## Br-doped 2H-MoTe2 (P63/mmc) with 1.56% of Te sites substituted (4.1×10²⁰ cm⁻³), bulk layered crystal, periodic array of neutral dopants, at the undoped r2SCAN+rVV10 lattice, site symmetry 3m, no spin-orbit coupling
TASK on r2SCAN+rVV10 geometries results
remark: not checked against measurements; another form is close in energy, and other methods may prefer it; the sampled k-points may miss some valleys
EF − E_CBM of the pure host at equal electron concentration with a homogeneous compensating background charge: 0.062 eV

## 4H-silicon carbide, C(i)-Mg(Si) complex, on the quasi-cubic site of Si, net spin 1 μB at charge +1 and 0 μB at charge 0, in a metastable form at charge 0
DD-r2SCAN results
remark: it has rearranged away from the named sites; such values missed their lab check
Eem^vert (e⁻ capture, initial q = +1): 1.48 eV
vertical absorption energy for exciting an electron from the defect at charge 0 to the conduction band: 3.00 eV
vertical emission energy for radiative capture of a hole by the defect in charge state 0: 0.51 eV
E_opt (vertical), hole photoionization to the valence band from charge +1: 2.03 eV

## monoclinic zirconium dioxide, Sb(Zr) defect, net spin 0 μB at charge +1 and 1 μB at charge 0
DD-r2SCAN results
remark: one charge is never the lowest (negative U); such values missed their lab check
reorganization energy in charge state +1, from the optimized geometry of charge state 0: 1.58 eV
Huang–Rhys factor on the q = +1 potential energy surface, starting from the q = 0 structure: 31
effective phonon energy ħΩ in charge state +1, along the +1/0 configuration coordinate: 47 meV
reorganization energy in charge state 0, from the optimized geometry of charge state +1: 1.48 eV
Huang–Rhys factor on the q = 0 potential energy surface, starting from the q = +1 structure: 34
effective phonon energy ħΩ in charge state 0, along the +1/0 configuration coordinate: 39 meV

## gas-phase reaction Pd(PF3)3 → Pd(PF3)2 + PF3
PBE0-D3(BJ) results
remark: not checked against measurements
ΔS of reaction at T = 298 K and p = 1 bar: 168 J/(mol K)

## ferroelectric Pca2_1 HfO2(001) film sandwiched between Ti-terminated TiN(111) electrodes under short-circuit conditions, 8 cation planes thick, rock-salt TiN strained to fit the film, abrupt single-domain model, polarization counted from cubic fluorite, with 1/2 O removed for each outermost cation at its top interface, polarized away from the top interface, planes counted from the interface that the polarization points away from
r2SCAN+rVV10 results
remark: not checked against measurements
mean Bader charge per cation in cation plane 7: 2.64 e
mean Bader charge per cation in cation plane 8: 1.89 e

## single lead adatom supported on monolayer ZrS2 in the 1T phase
transition-state theory on rev-vdW-DF2 with r2SCAN+rVV10's prefactor results
remark: the same calculation in r2SCAN+rVV10 missed its lab check on barriers
k_hop per path along the easiest direction (T = 25 °C): 630000 s⁻¹
k_hop per path along the easiest direction (T = 100 °C): 1.2e+07 s⁻¹
k_hop per path along the easiest direction (T = 250 °C): 3.7e+08 s⁻¹
k_hop per path along the easiest direction (T = 400 °C): 2.4e+09 s⁻¹

## first-order saddle point on the gas-phase protolysis pathway from ZrCl3I + HI to ZrCl2I2 + HCl, singlet path
ωB97X-D3(BJ) results
distance between the Zr and Cl atoms of the bond being broken: 2.53 Å
Mayer bond index of the breaking Zr···Cl bond: 0.67
distance between the H and I atoms of the bond being broken: 1.83 Å
Mayer bond index of the breaking H···I bond: 0.54
forming Zr–I bond length: 2.94 Å
MBO(Zr···I) for the bond being formed: 0.61

## H-Ge(100)(2×1) with one Ge-H bond on each dimer atom, recoil ejection of GeH from the surface, kick along the outward normal to the group GeH as a whole, which has 3 Ge-Ge bonds to the surface and whose Ge lies 1.45 Å below the highest atom, 1.28 nm² cell at 0 K
r2SCAN+rVV10 on r2SCAN geometries results
remark: the same calculation in r2SCAN missed its lab check on differences between elements' cohesive energies
single-point removal energy of neutral GeH with no geometry optimization: 6.01 eV

## the reaction Ti(N(CH3)2)3(Cp)* + H* → Ti(N(CH3)2)2(Cp)* + HN(CH3)2* on Si/Ti-terminated C54-TiSi2(131) (axes a < b < c)
harmonic transition-state theory on r2SCAN+rVV10//rev-vdW-DF2 results
remark: the same calculation in rev-vdW-DF2 missed its lab check on barriers; an adsorbate's ring lies on the surface, and has nearly left its metal; only an estimate, as no saddle converged
log10 of the forward rate constant in site⁻¹ s⁻¹ at 200 °C and unit coverages: 2.5
log10 of the forward rate constant in site⁻¹ s⁻¹ at 300 °C and unit coverages: 4.3
log10 of the forward rate constant in site⁻¹ s⁻¹ at 400 °C and unit coverages: 5.5

## amorphous In-Ga-Zn oxide (In:Ga:Zn = 5:1:3), Zn atom (bonded to 5 O; 3.13 Å from the defect) at an O vacancy holding one H (charge -1; as H on metal; the missing O was bonded to 1 In, 1 Ga and 1 Zn; nearest metals Zn at 1.5 Å, In at 2.1 Å, Ga at 2.5 Å, Zn at 3.3 Å and Zn at 3.4 Å)
LAK on r2SCAN geometries results
remark: such values missed their lab check; a learned potential made the glass; it may ionize in a larger cell; metals trap two of the electrons, and in HSE06 such forms are almost never as stable as charge +1
⁶⁷Zn quadrupole coupling constant (C_Q): 20.2 MHz

## isolated neutral Ta–Pb diatomic system, lowest electronic state found, head-on collision, by centre-of-mass energy
scalar-relativistic MP2 results
remark: not checked against measurements; lacks spin-orbit coupling, which matters here
distance of closest approach r0 at E = 1 eV: 2.054 Å
distance of closest approach r0 at E = 3 eV: 1.982 Å
distance of closest approach r0 at E = 10 eV: 1.805 Å
distance of closest approach r0 at E = 100 eV: 1.285 Å

## isolated Ni adatom on Ir(110)
r2SCAN+rVV10 results
remark: this method missed its lab check on barriers; the program warned about an electronic state; the slab's magnetism may be an artefact
minimum activation energy for surface diffusion by hopping: 0.677 eV
hopping diffusion barrier along the second easiest direction: 1.340 eV
E_exch, barrier for swapping with a top-layer atom: 1.219 eV

## cubic tantalum nitride (Fm-3m), isolated 0.47 nm thick (110) slab, 3 atomic layers, 300 K, current along [1-10], by projection on atomic spheres
r2SCAN results
remark: magnetic here, unlike the bulk, perhaps spuriously; functionals differ widely on its moments; another spin state competes
ballistic conductance projected onto layer 1 from the top (Ta + N), normalized to the total: 39.8 %
ballistic conductance projected onto layer 2 from the top (Ta + N), normalized to the total: 20.5 %

## clean Au(111) surface after uptake of 1.1 F atoms/nm², reaction HF(g) → F(surface) + 1/2 H2(g), 0.87 nm² cell
rev-vdW-DF2//r2SCAN+rVV10 results
remark: r2SCAN+rVV10 missed its lab check
coverage-averaged reaction energy, 0 → this coverage: 0.96 eV

## non-crystalline Ga-Zn oxide of metal composition Ga:Zn = 1:1, O atom (bonded to 2 Ga and 2 Zn; 3.93 Å from the defect) at interstitial H (charge -1; as H on metal; nearest metals Zn at 1.6 Å, Zn at 1.8 Å, Ga at 3.1 Å, Ga at 3.2 Å and Zn at 3.3 Å)
r2SCAN results
remark: not checked against measurements; a learned potential made the glass; usually not the lowest form at this charge; without the cell's charged background, about 0.2 eV higher per unit of positive charge; with the core hole its sign may differ
initial-state oxygen 1s core-electron binding energy minus its mean value in the film without defects: 0.32 eV
initial-state O 1s core-level binding energy shift relative to the same atom in the defect-free structure: -0.20 eV

## Ga2O3 with an amorphous structure, Ga atom (bonded to 5 O; 2.48 Å from the defect) at an O vacancy (charge +2; the missing O was bonded to 3 Ga; nearest metals Ga at 2.2 Å, Ga at 2.5 Å, Ga at 2.5 Å, Ga at 3.0 Å and Ga at 3.6 Å)
r2SCAN results
remark: not checked against measurements; a learned potential made the glass; without the cell's charged background, about 0.2 eV higher per unit of positive charge; with the core hole its sign may differ
initial-state gallium 1s core-electron binding energy minus its mean value in the film without defects: 0.01 eV
initial-state Ga 1s core-level binding energy shift relative to the same atom in the defect-free structure: -0.10 eV

## cubic tantalum carbide (Fm-3m), freestanding nanowire (growth direction [100], diameter 1.01 nm), 32 atoms per repeat, as Ta16C16, 300 K, current along the wire
PBEsol + non-self-consistent spin-orbit coupling on rescaled r2SCAN geometries results
remark: not checked against measurements
ballistic conductance: 9.83 G₀
ballistic conductance normalised to cross-sectional area: 0.965 ×10¹⁵ S/m²
ballistic conductance per unit area relative to bulk: 1.02
conductivity ratio σ/σ_bulk assuming equal, constant relaxation times: 0.664

## Sn in place of one Si atom 2.3 Å below the Mo/Si-terminated tetragonal MoSi2(110) surface
r2SCAN+rVV10 on rescaled rev-vdW-DF2 geometries results
remark: the same calculation in rev-vdW-DF2 missed its lab check on pure metals
impurity formation energy E_form for Sn in place of Si, relative to the elemental solids α-Sn and Si: 2.20 eV
E_segr from a like site at 4.5 Å depth to this site (negative if exothermic): 0.11 eV

## cubic trimolybdenum silicide (Pm-3n), Au(Mo) defect
r2SCAN results
q_Bader(Au): -0.91 e
atomic magnetic moment of gold: 0 Bohr magnetons
relaxation volume ΔV_rel: 3.7 Å^3
shortest gold-molybdenum distance: 2.56 Å
shortest gold-silicon distance: 2.76 Å

## rutile (titanium dioxide), Mg(Ti)-Al(Ti) complex, charge 0, spin 1/2, about C1 symmetry, nucleus: Ti with 6 O at 1.79 to 2.23 Å, 2.23 Å from the atom with the most spin
DD-PBE0 on HSE06 geometries results
remark: a lower, rearranged state exists
⁴⁷Ti isotropic hyperfine coupling constant: 0.78 MHz
A_dip(⁴⁷Ti) (A∥ = A_iso + 2A_dip): -0.13 MHz
CQ(⁴⁷Ti): -45.5 MHz
integrated spin magnetization in the atom's Voronoi volume: -0.004 electrons

## a-InGaZnO (In:Ga:Zn = 1:1:2), In atom (bonded to 5 O; to 6 O without the defect; 3.21 Å from the defect) at interstitial H (charge +1; as a hydroxyl; nearest metals Zn at 2.4 Å, Zn at 2.4 Å, Zn at 2.5 Å, In at 2.7 Å and Zn at 2.8 Å)
LAK on r2SCAN geometries results
remark: such values missed their lab check, which had only other elements; a learned potential made the glass; includes a lasting rearrangement of the glass
¹¹⁵In NMR quadrupolar coupling parameter C_Q: 131 MHz

## tetragonal tin monoxide, Vac(O)-N(O) complex, charge -1, C1 but nearly C2 symmetry, local vibrational mode: the only one
r2SCAN results
remark: may lie within the host's longitudinal optical band
proportion of the vibrational mode's kinetic energy localised on the nitrogen of the defect: 0.74
fraction of the mode's kinetic energy on a nearby O atom (larger contribution of 2 such atoms): 0.09
modal KE fraction (nearby O, lower value of 2): 0.08
angle between the c axis and the displacement of the defect N atom: 84 °

## cleavage of the Hf–O bond by H3PO4 in water for the Hf(OH)3-OHf(OH)3 cluster model of HfO2, no further explicit waters, etchant at 1 mol/L, a path on which the metal first binds the new group
PBE0-D3(BJ)/SMD//B3LYP-D4 results
remark: this method missed its lab check; the change with temperature is unreliable; the metal has fewer neighbors than in many solids, so may react far more easily than its film; the metal may hold too few waters; ωB97M-V's barriers on metals are below measured ones; forms with a further bridge, which can be much lower, were left out
log10 of the Eyring rate constant per bond (s⁻¹) at 80 °C and 1 M etchant: 3.8
log10 of the Eyring rate constant per bond (s⁻¹) at 160 °C and 1 M etchant: 5.4

## Nb migration along the hcp Ru (11-22)[1-100] symmetric tilt GB
RPBE results
remark: the same calculation in r2SCAN missed its lab check
E_seg relative to the most stable bulk Ru site (negative = bound): -0.32 eV